r²SCAN+rVV10 gives Fd-3m ZnCr2O4(110) on F-43m AlAs(110) an interfacial work of separation of 1.91 J m⁻², a shortest nearest-neighbour distance across the interface of 1.81 Å and an interface dipole potential of -0.489 eV.

DFT (r2SCAN) predicts that the (001) surface of Y$_{2}$Ga$_{7}$ in C2/m, No. 12 has a surface energy γ of 0.79 J m⁻².

r²SCAN+rVV10 predicts that a PtSTe/Mo$_{0.25}$W$_{0.75}$Se$_{2}$ van der Waals heterostructure has a binding energy between the layers of 16.0 meV/Å^2, an interlayer distance d of 3.69 Å and an interface dipole energy of -0.0655 eV.

r²SCAN+rVV10 predicts that Cmcm LaRh(010) on Cmcm ZrGe2(021) has an interfacial work of separation of 1.97 J m⁻², a shortest nearest-neighbour distance across the interface of 2.47 Å and a ΔΦ (LaRh relative to ZrGe$_{2}$) of -1.94 eV.